| crystal | space group | system | theory | remark | result |
|---|---|---|---|---|---|
| α-Al2O3 | R-3c | vacancy-Y pair (V(O)–Y(Al)), charge-state-specific ground-state geometry | HSE06 | the supercell may bias an open shell's anisotropy; not checked against measurements | sensitivity of the defect formation energy to biaxial tensile strain in the (001) plane, charge state +1, electron chemical potential at the VBM -246 meV/%; strain sensitivity of the defect formation energy under [100] uniaxial tensile stress, signed minimum over orientations (q = +1, Fermi level at VBM) -102 meV/%; upper limit over orientations of the formation energy vs. tensile strain slope, uniaxial stress along [100], charge +1, Fermi energy at the valence band edge -63 meV/% |
| Ir(001)/P4mm-PbTiO3(001)/Ir(001) junction in short circuit | - | film 16 cation planes thick, bottom/top terminal layers TiO2/PbO, fcc Ir electrodes adopting the film's in-plane lattice parameter, abrupt, single-domain, polarization directed toward the upper interface, layer count begins at the interface the polarization points away from | r2SCAN+rVV10 | not checked against measurements | layer-resolved density of states at E_F for cation layer 7 1.9e-06 per eV per cation; layer-resolved density of states at E_F for cation layer 8 4.9e-07 per eV per cation; layer-resolved density of states at E_F for cation layer 9 2e-06 per eV per cation; layer-resolved density of states at E_F for cation layer 10 2.5e-06 per eV per cation; layer-resolved density of states at E_F for cation layer 11 4.1e-05 per eV per cation; layer-resolved density of states at E_F for cation layer 12 5.3e-05 per eV per cation |
| amorphous Ga-Zn-O with Ga:Zn = 5:1 | - | Zn atom (neighbours O at 1.99, 2.01, 2.04, 2.06 and 2.36 Å; nearest metal Ga at 2.97 Å; 3.09 Å from the defect) at interstitial H (charge +1; as a hydroxyl; nearest metals Ga at 2.4 Å, Ga at 2.4 Å, Ga at 2.5 Å, Ga at 2.9 Å and Zn at 3.1 Å) | HSE06 on r2SCAN geometries | such values missed their lab check; a learned potential made the glass | ⁶⁷Zn C_Q 12.0 MHz; EFG asymmetry parameter η 0.23 |
| tetragonal Mo2N | I41/amd | diffusion of interstitial vanadium | optB86b-vdW on r2SCAN geometries | not checked against measurements; the host's order may not be its lowest; the perfect host can distort, which makes this less sure; too small to resolve in some methods | energy barrier for migration parallel to [010] 0.03 eV; 3D migration barrier 0.36 eV |
| rutile GeO2 | P42/mnm | Os on Ge's site, net spin 3 μB at charge +1 and 2 μB at charge 0 | r2SCAN | the spin is unsure; such energies were too low in their lab check | vertical luminescence energy for conduction-band electron capture, initial defect charge +1 0.88 eV; vertical photoionization energy for electron emission from charge state 0 2.20 eV; vertical emission energy for radiative hole capture at charge state 0 0.30 eV; vertical hole photoionization energy of the defect in charge state +1 1.63 eV |
| amorphous gallium zinc oxide (1:5 Ga:Zn) with one O replaced by F | - | on a threefold O site with Ga (1.80, 1.82 Å) and Zn (1.96 Å) neighbors in the defect-free host, Fermi energy at the conduction band edge, with respect to ½F2 and ½O2 | HSE06 | a learned potential made the glass; not checked against measurements; one site in one model; includes a lasting rearrangement of the glass | formation energy at charge +1 -0.84 eV |
| C | Fd-3m | Hf on C's site, charge +1, spin 1/2, about Cs symmetry, nucleus: C with 4 C at 1.51 to 1.55 Å, 2.22 Å from the atom with the most spin, mean of 2 alike | PBEsol on HSE06 geometries | - | isotropic ¹³C hyperfine coupling constant 19.3 MHz; b(¹³C) (where A∥ = a + 2b) 4.05 MHz; atomic spin population (Voronoi partitioning) 0.031 electrons |
| amorphous In-Ga-Zn oxide (In:Ga:Zn = 1:3:6) | - | O atom (bonded to 1 Ga and 3 Zn at 1.85 to 2.08 Å), defect-free, quenched sample 5 | LAK on r2SCAN geometries | such values missed their lab check; a learned potential made the glass | NQCC C_Q for ¹⁷O -3.28 MHz |
| Si3N4(0001) (β phase, OH: 6.0 nm⁻², NH: 6.0 nm⁻²) | - | N atom (in C11H24N3Zr; bonded to H, 2 C and Zr) of reacted ZrCp(NMe2)3 (turned into C11H24N3Zr (with H from the slab, on O)), surface coverage 0.67 nm⁻² | r2SCAN on r2SCAN+rVV10 geometries | the surface is metastable, as it has a lower form; other products may be lower | ground-state Bader charge of N -1.20 e; Bader charge of N with the core hole (hole charge included) -1.21 e; change in adsorbate Bader electron population from the ground state to the core-hole state (overestimates electron transfer) 0.08 |
| single W atom adsorbed on the Al(111) surface at a biaxial tensile strain of 1.5% | - | - | PBEsol | the same calculation in r2SCAN+rVV10 missed its lab check on metal adatoms | adatom binding energy relative to the free atom (negative = bound) -5.012 eV |
| pristine Pt(111) | - | Si atom (in Cl2Si; bonded to 2 Cl, and to 3 Pt of the surface) of reacted Si2Cl6 (split into Cl3Si (on Pt), Cl2Si (on Pt) and Cl (on Pt)), surface coverage 0.94 nm⁻² | r2SCAN+rVV10 | other products may be lower | Si-Cl bond length (min) 2.04 Å; maximum Si–Cl bond length 2.08 Å; distance from Si to the nearest surface Pt atom 2.28 Å; maximum Si–Pt bond distance to the substrate 2.86 Å; vertical position with respect to the top non-H surface atom prior to adsorption 1.9 Å |
| a Si vacancy near the interface of SiO2 on the polar faces of 4H-SiC (model 3) | - | 5.8 Å into the 4H-SiC from interface 1, the Si face, (0001), of 4H-SiC against SiO2, at a site bonded to 4 C | r2SCAN | one site in one model; a metastable level in HSE06; the defect moves or rebonds away from this site; includes a wider rearrangement of the stack; the same calculation in HSE06 missed its lab check | ε(+1/-1) − E_VBM, 4H-SiC 1.55 eV |
| hexagonal La2O3 | P-3m1 | Zr on La's site next to a vacancy of O, charge -2, spin 3/2, on the O site with 4 La at a mean 2.39 Å, about C3v symmetry, nucleus: O with 1 Zr at 2.06 Å and 3 La at 2.41 to 2.61 Å, 2.61 Å from the atom with the most spin, mean of 3 alike | DD-PBE0 on HSE06 geometries | - | a_iso(¹⁷O) -1.61 MHz; A_dip(¹⁷O) (A∥ = A_iso + 2A_dip) 1.24 MHz; ¹⁷O quadrupolar coupling constant C_Q -1.28 MHz; atomic spin population (Voronoi partitioning) 0.113 electrons |
| amorphous 3:2:1 indium-gallium-zinc oxide | - | In atom (bonded to 6 O; 3.78 Å from the defect) at an O vacancy holding one H (charge -1; as H on metal; the missing O was bonded to 2 In, 1 Ga and 1 Zn; nearest metals Ga at 1.6 Å, In at 2.1 Å, In at 2.2 Å, Zn at 2.9 Å and Zn at 3.0 Å) | r2SCAN | not checked against measurements; a learned potential made the glass; it may ionize in a larger cell; metals trap two of the electrons, and in HSE06 such forms are almost never as stable as charge +1; without the cell's charged background, about 0.2 eV higher per unit of positive charge; with the core hole its sign may differ | In 1s BE shift (initial state only) vs. mean In BE of the defect-free film -0.23 eV; change in the atom's initial-state In 1s binding energy on introducing the defect -0.02 eV |
| hydrolytic cleavage of the silicon–carbon bond of the low-k organosilicate model compound Si(OH)3-CH3 by H3O⁺ in aqueous acid | - | 1 further explicit water, etchant at 1 mol/L, dissociative path | PBE0-D3(BJ)/SMD//B3LYP-D4 | this method missed its lab check; with so few waters the separated reactants lie too high, so the etchant seems too reactive | G(reactant complex) − G(separated reactants) at 25 °C 13.8 kJ mol⁻¹; Gibbs energy of the first transition state relative to the separated reactants (Si-C breaks and H transfer, 25 °C) 152.6 kJ/mol; Gibbs energy of the first intermediate relative to the separated reactants (with the bond broken and nothing in its place, 25 °C) 129.9 kJ/mol; Gibbs energy of the second reaction intermediate referenced to the infinitely separated reactants (after bond scission, with no group in its place, 25 °C) 135.9 kJ mol⁻¹; relative free energy of the product complex (PC) at 25 °C, with the sum of the isolated reactants set to zero -38.1 kJ mol⁻¹ |
| reaction Al(N(CH3)2)(MeCp)* → Al(MeCp)* + N(CH3)2* on Al-terminated D023-ZrAl3(110) | - | - | harmonic transition-state theory on optB88-vdW//rev-vdW-DF2 | the same calculation in rev-vdW-DF2 missed its lab check on barriers | log10 of the forward rate constant in s⁻¹ at 200 °C 5.0; log10 of the forward rate constant in s⁻¹ at 300 °C 6.4; log10 of the forward rate constant in s⁻¹ at 400 °C 7.5; lg(k_rev/s⁻¹) at 300 °C, site-normalised, unit coverages 5.6 |